DFT results

- PdRhScY (space group F-43m, no. 216): r²SCAN Pd 4d orbital occupancy per atom 9.3, centre of gravity of the occupied Pd 4d states with respect to the Fermi energy -3.68 eV
- Bi$_{3}$Ba$_{2}$ (space group Immm, no. 71): r2SCAN+rVV10 Ba 5p orbital occupancy per atom 6.0, centre of gravity of the occupied Ba 5p states with respect to the Fermi energy -13.89 eV, Bi 6s orbital occupancy per atom 1.9, centre of gravity of the occupied Bi 6s states with respect to the Fermi energy -10.47 eV, Bi 6p orbital occupancy per atom 4.0, centre of gravity of the occupied Bi 6p states with respect to the Fermi energy -1.98 eV
- PtLa$_{3}$Si$_{3}$ (space group C2/m, no. 12): r²SCAN Si 3p orbital occupancy per atom 2.9, centre of gravity of the occupied Si 3p states with respect to the Fermi energy -2.64 eV
- AlSbO$_{4}$ (space group Pnc2, no. 30): r²SCAN Al 3p orbital occupancy per atom 0.7, mean energy of the filled aluminum 3p states measured from the valence band edge -3.94 eV, Sb 5s orbital occupancy per atom 0.7, mean energy of the filled antimony 5s states measured from the valence band edge -8.57 eV, Sb 5p orbital occupancy per atom 1.1, mean energy of the filled antimony 5p states measured from the valence band edge -5.21 eV
- Cs2Cu3CoF10 (space group P-1): r2SCAN+U F 2p orbital occupancy per atom 5.7, mean energy of the filled fluorine 2p states measured from the valence band edge -3.74 eV
- AlHg$_{2}$SbCl$_{4}$ (space group Pbcn, no. 60): r2SCAN+rVV10 Hg 5d orbital occupancy per atom 9.9, mean energy of the filled mercury 5d states measured from the valence band edge -5.75 eV, Al 3p orbital occupancy per atom 1.5, Sb 5s orbital occupancy per atom 1.8, mean energy of the filled antimony 5s states measured from the valence band edge -8.45 eV, Sb 5p orbital occupancy per atom 3.8
- PtV$_{5}$ (space group C2/m, no. 12): r²SCAN V 3d orbital occupancy per atom 4.0, centre of gravity of the occupied V 3d states with respect to the Fermi energy -1.67 eV, Pt 5d orbital occupancy per atom 8.8, centre of gravity of the occupied Pt 5d states with respect to the Fermi energy -4.83 eV
- KZnInBr4 (space group P21/m): r2SCAN+rVV10 K 3p orbital occupancy per atom 6.0, mean energy of the filled potassium 3p states measured from the valence band edge -12.74 eV, Zn 3d orbital occupancy per atom 10, mean energy of the filled zinc 3d states measured from the valence band edge -6.09 eV, In 5s orbital occupancy per atom 2.0, mean energy of the filled indium 5s states measured from the valence band edge -2.05 eV
- GdN$_{3}$O$_{9}$ (space group P2$_{1}$/c, no. 14): r2SCAN+rVV10 O 2p orbital occupancy per atom 4.4, mean energy of the filled oxygen 2p states measured from the valence band edge -3.00 eV
- NpSr$_{2}$K$_{2}$O$_{6}$ (space group C2/m, no. 12): r2SCAN+U K 3p orbital occupancy per atom 6.0, mean energy of the filled potassium 3p states measured from the valence band edge -12.47 eV, Np 6d orbital occupancy per atom 1.7, mean energy of the filled neptunium 6d states measured from the valence band edge -2.59 eV, Np 5f orbital occupancy per atom 3.5, mean energy of the filled neptunium 5f states measured from the valence band edge -1.04 eV
- CaTeF$_{6}$ (space group Fm-3m, no. 225): r²SCAN Te 5s orbital occupancy per atom 1.8, mean energy of the filled tellurium 5s states measured from the valence band edge -7.59 eV, Te 5p orbital occupancy per atom 1.3, mean energy of the filled tellurium 5p states measured from the valence band edge -6.04 eV, F 2p orbital occupancy per atom 5.7, mean energy of the filled fluorine 2p states measured from the valence band edge -3.65 eV
- InAgK$_{2}$Cl$_{6}$ (space group P2$_{1}$/c, no. 14): r2SCAN+rVV10 K 3p orbital occupancy per atom 6.0, mean energy of the filled potassium 3p states measured from the valence band edge -12.12 eV, Ag 4d orbital occupancy per atom 9.9, mean energy of the filled silver 4d states measured from the valence band edge -1.72 eV, In 5s orbital occupancy per atom 0.8, mean energy of the filled indium 5s states measured from the valence band edge -6.95 eV
- USm$_{2}$Rb$_{2}$S$_{6}$ (space group C2/m, no. 12): r2SCAN+rVV10 Rb 4p orbital occupancy per atom 6.0, mean energy of the filled rubidium 4p states measured from the valence band edge -11.20 eV, Sm 5d orbital occupancy per atom 1.8, U 6d orbital occupancy per atom 2.3, U 5f orbital occupancy per atom 2.8, mean energy of the filled uranium 5f states measured from the valence band edge -0.73 eV
- In$_{2}$Au$_{8}$Mg (space group Immm, no. 71): r²SCAN Au 5d orbital occupancy per atom 9.7, centre of gravity of the occupied Au 5d states with respect to the Fermi energy -4.71 eV, In 5s orbital occupancy per atom 1.4, centre of gravity of the occupied In 5s states with respect to the Fermi energy -5.77 eV, In 5p orbital occupancy per atom 2.3, centre of gravity of the occupied In 5p states with respect to the Fermi energy -3.90 eV
- NpBa$_{2}$N$_{3}$ (space group Cmme, no. 67): r²SCAN Ba 5p orbital occupancy per atom 5.9, mean energy of the filled barium 5p states measured from the valence band edge -12.99 eV, Np 6d orbital occupancy per atom 2.2, mean energy of the filled neptunium 6d states measured from the valence band edge -2.89 eV, Np 5f orbital occupancy per atom 4.0, mean energy of the filled neptunium 5f states measured from the valence band edge -1.19 eV
- Zn$_{9}$Pd$_{2}$La$_{3}$ (space group Immm, no. 71): r²SCAN La 5d orbital occupancy per atom 2.9, centre of gravity of the occupied La 5d states with respect to the Fermi energy -2.21 eV, La 4f orbital occupancy per atom 0.2, centre of gravity of the occupied La 4f states with respect to the Fermi energy -1.52 eV, Pd 4d orbital occupancy per atom 9.4, centre of gravity of the occupied Pd 4d states with respect to the Fermi energy -3.09 eV
- SnCu$_{2}$Sr (space group R-3m, no. 166): r²SCAN Cu 3d orbital occupancy per atom 9.8, centre of gravity of the occupied Cu 3d states with respect to the Fermi energy -3.45 eV, Sn 5s orbital occupancy per atom 1.5, centre of gravity of the occupied Sn 5s states with respect to the Fermi energy -8.25 eV, Sn 5p orbital occupancy per atom 3.9, centre of gravity of the occupied Sn 5p states with respect to the Fermi energy -3.00 eV
- Ta$_{2}$BaF$_{12}$ (space group P1, no. 1): r²SCAN Ba 5p orbital occupancy per atom 6.0, mean energy of the filled barium 5p states measured from the valence band edge -8.30 eV, Ta 5d orbital occupancy per atom 2.0, mean energy of the filled tantalum 5d states measured from the valence band edge -3.15 eV, F 2p orbital occupancy per atom 5.5, mean energy of the filled fluorine 2p states measured from the valence band edge -1.62 eV
- NdAg2In (space group Fm-3m): r²SCAN Nd 5d orbital occupancy per atom 2.5, centre of gravity of the occupied Nd 5d states with respect to the Fermi energy -2.16 eV, Ag 4d orbital occupancy per atom 9.7, centre of gravity of the occupied Ag 4d states with respect to the Fermi energy -4.99 eV, In 5s orbital occupancy per atom 1.3, centre of gravity of the occupied In 5s states with respect to the Fermi energy -5.69 eV
- Mn$_{2}$Mg$_{3}$Si$_{4}$O$_{14}$ (space group C2/c, no. 15): r2SCAN+U Mn 3d orbital occupancy per atom 4.9, mean energy of the filled manganese 3d states measured from the valence band edge -3.22 eV, Si 3p orbital occupancy per atom 0.9, mean energy of the filled silicon 3p states measured from the valence band edge -5.38 eV, O 2p orbital occupancy per atom 5.2, mean energy of the filled oxygen 2p states measured from the valence band edge -3.51 eV
- TcK$_{2}$O$_{2}$F$_{4}$ (space group C2/m, no. 12): r²SCAN F 2p orbital occupancy per atom 5.6, mean energy of the filled fluorine 2p states measured from the valence band edge -3.61 eV
- Ni$_{4}$CaP$_{2}$ (space group P4$_{2}$/mnm, no. 136): r²SCAN Ni 3d orbital occupancy per atom 8.9, centre of gravity of the occupied Ni 3d states with respect to the Fermi energy -2.18 eV, P 3p orbital occupancy per atom 4.0, centre of gravity of the occupied P 3p states with respect to the Fermi energy -4.81 eV
- Hg$_{2}$VO$_{7}$P (space group Cm, no. 8): r²SCAN Hg 5d orbital occupancy per atom 9.9, mean energy of the filled mercury 5d states measured from the valence band edge -4.89 eV, V 3d orbital occupancy per atom 2.9, mean energy of the filled vanadium 3d states measured from the valence band edge -3.81 eV, P 3p orbital occupancy per atom 1.0, mean energy of the filled phosphorus 3p states measured from the valence band edge -5.41 eV
- SrAs2O6 (space group C2/c): r²SCAN As 4s orbital occupancy per atom 0.6, mean energy of the filled arsenic 4s states measured from the valence band edge -9.12 eV, As 4p orbital occupancy per atom 1.2, mean energy of the filled arsenic 4p states measured from the valence band edge -5.18 eV, O 2p orbital occupancy per atom 5.0, mean energy of the filled oxygen 2p states measured from the valence band edge -2.63 eV
- Ti$_{4}$GeSe$_{8}$ (space group R-3m, no. 166): r²SCAN Ti 3d orbital occupancy per atom 2.7, centre of gravity of the occupied Ti 3d states with respect to the Fermi energy -2.96 eV, Ge 4s orbital occupancy per atom 1.8, centre of gravity of the occupied Ge 4s states with respect to the Fermi energy -7.75 eV, Ge 4p orbital occupancy per atom 1.8, Se 4p orbital occupancy per atom 4.5
- PtMn$_{2}$Br$_{8}$ (space group C2/m, no. 12): r2SCAN+U+rVV10 Mn 3d orbital occupancy per atom 5.2, mean energy of the filled manganese 3d states measured from the valence band edge -3.10 eV, Pt 5d orbital occupancy per atom 8.3, mean energy of the filled platinum 5d states measured from the valence band edge -3.54 eV, Br 4p orbital occupancy per atom 5.4, mean energy of the filled bromine 4p states measured from the valence band edge -1.92 eV
- SnGeSe2 (space group P21/m): r2SCAN+rVV10 Se 4p orbital occupancy per atom 4.4, centre of gravity of the occupied Se 4p states with respect to the Fermi energy -3.79 eV
- SnY$_{2}$Se (space group I4$_{1}$/amd, no. 141): r2SCAN+rVV10 Se 4p orbital occupancy per atom 4.7, centre of gravity of the occupied Se 4p states with respect to the Fermi energy -4.18 eV
- Cd$_{2}$Cu$_{9}$Ca (space group P4/mbm, no. 127): r²SCAN Cu 3d orbital occupancy per atom 9.8, centre of gravity of the occupied Cu 3d states with respect to the Fermi energy -3.05 eV, Cd 4d orbital occupancy per atom 10, centre of gravity of the occupied Cd 4d states with respect to the Fermi energy -9.28 eV
- CrYO$_{4}$F (space group C2/m, no. 12): r²SCAN F 2p orbital occupancy per atom 5.6, mean energy of the filled fluorine 2p states measured from the valence band edge -2.21 eV
- Al$_{10}$Ge$_{2}$O$_{19}$ (space group Cmc2$_{1}$, no. 36): r²SCAN O 2p orbital occupancy per atom 5.2, mean energy of the filled oxygen 2p states measured from the valence band edge -3.58 eV
- Y2Al2Ge2C (space group I4/mmm): r²SCAN Y 4d orbital occupancy per atom 2.1, centre of gravity of the occupied Y 4d states with respect to the Fermi energy -3.00 eV, Al 3p orbital occupancy per atom 1.7, Ge 4s orbital occupancy per atom 1.3, centre of gravity of the occupied Ge 4s states with respect to the Fermi energy -8.57 eV, Ge 4p orbital occupancy per atom 3.2